DFT results

Within GGA-PBE, the trigonal B2NP (11-20) surface (P3m1, No. 156) (4.3 Å film) (remark: doubtful: it includes the strain energy of another functional's geometry) is found to have a surface energy of 0.42 J/m².

Within WC, a P-for-Ge substitution (next to 4 Ge) in hexagonal ordered Ge0.75Si0.25 (P6_3mc, No. 186) (1 in 24) (remark: doubtful: it includes the strain energy of another functional's geometry) is found to have a substitution energy of 0.34 eV.

the rhombohedral YLuAsBi (11-20) surface (R3m, No. 160) (8.4 Å film) was studied in GGA-PBE, where its work function equals 3.93 eV.

A neutral Al-on-In antisite (site 2 of 2) in In2Ga3AlN6 (P3m1) (36-atom cell, from the pure elements) was studied in PBE+D3 (remark: doubtful: it includes the strain energy of another functional's geometry), where its defect formation energy equals -3.99 eV.